Q: What does scalar-relativistic r2SCAN give for the hydrogen–chlorine neutral-atom pair in isolation (μ < 0 if Cl is δ−, lowest-energy electronic solution found)?
A: The dipole moment with the atoms 0.6 Å apart is -0.57 D, the dipole moment with the atoms 0.7 Å apart is -0.63 D, the dipole moment with the atoms 0.8 Å apart is -0.69 D, the dipole moment with the atoms 0.9 Å apart is -0.76 D, the dipole moment with the atoms 1 Å apart is -0.84 D and the dipole moment with the atoms 1.1 Å apart is -0.93 D.

Task: estimate the ωB97M-V without VV10//ωB97X-D3(BJ) result for gaseous Ir(CO)3(NO) (name: tricarbonyl(nitrosyl)iridium).
Answer: electric dipole moment 0.77 D

Task: estimate the PBE0-D3(BJ) result for gaseous Co(CO)2(NO)(thf) (thf: tetrahydrofuran).
Answer: molecular dipole moment 5.54 D, highest occupied molecular orbital eigenvalue, ε_HOMO -5.86 eV, computed E_gap (HOMO-LUMO) 4.27 eV, zero-point vibrational energy 374.0 kJ mol⁻¹, standard-state entropy at 298 K 506 J/(mol K) and ω of the strongest IR band (harmonic) 2086 cm^-1

Task: estimate the ωB97M-V without VV10//ωB97X-D3(BJ) result for gaseous SnMe2(OMe) (name: methoxodimethyltin).
Answer: electric dipole moment 1.70 D

Q: What does ωB97M-V without VV10//ωB97X-D3(BJ) give for gaseous Mg(SH) (name: (sulfanyl)magnesium)?
A: The electric dipole moment is 3.01 D.

Q: What does ωB97X-D3(BJ) give for gaseous Sn(SiHCl2)Cl3?
A: The electric dipole moment is 2.95 D.

Q: What does ωB97M-V without VV10//ωB97X-D3(BJ) give for gaseous CrOCl (name: chlorooxochromium)?
A: The electric dipole moment is 2.31 D.

Task: estimate the PBE0-D3(BJ) result for gaseous Co(iPrCp)2 (remark: a ground state's spin is unsure).
Answer: molecular dipole moment 0.47 D, highest occupied molecular orbital eigenvalue, ε_HOMO -4.27 eV, computed E_gap (HOMO-LUMO) 3.21 eV, zero-point vibrational energy 883.6 kJ mol⁻¹, standard-state entropy at 298 K 553 J/(mol K) and ω of the strongest IR band (harmonic) 3045 cm^-1

Q: What does ωB97M-V without VV10//ωB97X-D3(BJ) give for gaseous Hf(OMe)4(NCMe) (name: (acetonitrile)tetramethoxohafnium)?
A: The electric dipole moment is 6.70 D.

Task: estimate the ωB97M-V without VV10//ωB97X-D3(BJ) result for gaseous Al(hfac) (name: (hexafluoroacetylacetonato)aluminium).
Answer: electric dipole moment 1.62 D

Q: What does ωB97M-V without VV10//ωB97X-D3(BJ) give for gaseous Ir(hfac)(C2H4)2 (name: bis(ethylene)(hexafluoroacetylacetonato)iridium)?
A: The electric dipole moment is 1.31 D.

Q: What does rev-vdW-DF2 give for gaseous Sn(C10H18P2) (C10H18P2 has SMILES CC(C)(C)C1=PC(C(C)(C)C)=P1) (from the crystal with space group C2/c, 2 formula units per primitive cell)?
A: The electric dipole moment is 0.60 D, the smallest harmonic vibrational wavenumber ν̃_min is 36 cm^-1, the mean r(Sn–P) is 2.628 Å and the mean r(Sn–C) is 2.433 Å.

Task: estimate the ωB97M-V without VV10//ωB97X-D3(BJ) result for gaseous SbOCl3 (name: trichlorooxoantimony).
Answer: electric dipole moment 2.63 D

Q: What does PBE0-D3(BJ) give for gaseous Ta(NtBu)(OtBu)3?
A: The molecular dipole moment is 0.81 D, the highest occupied molecular orbital eigenvalue, ε_HOMO is -6.70 eV, the computed E_gap (HOMO-LUMO) is 6.42 eV, the zero-point vibrational energy is 1322.9 kJ mol⁻¹, the standard-state entropy at 298 K is 759 J/(mol K) and the ω of the strongest IR band (harmonic) is 1029 cm^-1.

Q: What does PBE0-D3(BJ) give for gaseous SiMe3(OH)?
A: The molecular dipole moment is 1.30 D, the highest occupied molecular orbital eigenvalue, ε_HOMO is -7.99 eV, the computed E_gap (HOMO-LUMO) is 7.66 eV, the zero-point vibrational energy is 326.9 kJ mol⁻¹, the standard-state entropy at 298 K is 370 J/(mol K) and the ω of the strongest IR band (harmonic) is 888 cm^-1.

Task: estimate the PBE0-D3(BJ) result for gaseous HfI(NMe2)3.
Answer: molecular dipole moment 3.65 D, highest occupied molecular orbital eigenvalue, ε_HOMO -6.48 eV, computed E_gap (HOMO-LUMO) 6.09 eV, zero-point vibrational energy 643.2 kJ mol⁻¹, standard-state entropy at 298 K 573 J/(mol K) and ω of the strongest IR band (harmonic) 2979 cm^-1